Calculated properties

1. Zr-Co-Sn compound Zr<sub>2</sub>Co<sub>2</sub>Sn (space group Cmmm), (110)-oriented surface, 14.9 Å thick layer: hybrid DFT (HSE06) E<sub>vac</sub> − E<sub>F</sub> 3.47 eV